Calculated properties

At the DFT-HSE06 level, SiO2 (P6222) shows a calculated electronic band gap of 7.25 eV. Experiment gives SiO2 (phase not stated) a band gap of 9.0 eV (300 K).